Calculated properties

- cubic HfC(100) on hexagonal Zr₅Al₃C(101̄0): r2SCAN+rVV10 work of interfacial separation 2.59 J m⁻², minimum atom–atom distance between film and substrate 2.01 Å, contact potential difference V_CPD -0.521 eV